1. zinc-blende GaSb (F-43m), -2% uniaxial strain along [001]: DFT (PBEsol) density 5.627 g/cm^3, ⟨d_NN⟩ 2.638 Å, shortest Ga nearest-neighbour distance 2.638 Å, longest Ga bond length in the first coordination shell 2.638 Å, ⟨ε_⊥⟩ 0.597 % [expt.: unstrained GaSb (zincblende, F-43m): density = 5.614 g/cm³]
2. ordered Mg0.5Cd0.5Se (P3m1, no. 156): MS2 calculated minimum direct band gap 1.803 eV